[r²SCAN] amorphous form of InGaZnO4, O atom (bonded to 1 In, 1 Ga and 2 Zn; 2.69 Å from the defect) at an O vacancy holding one H (charge -1; as H on metal; the missing O was bonded to 1 In and 3 Zn; nearest metals Zn at 1.7 Å, Zn at 1.9 Å, Zn at 2.6 Å, In at 3.1 Å and Ga at 3.3 Å) (remark: such values missed their lab check; a learned potential made the glass; metals trap two of the electrons, and in HSE06 such forms are almost never as stable as charge +1): ¹⁷O C_Q = 2.70 MHz, EFG asymmetry parameter η = 0.68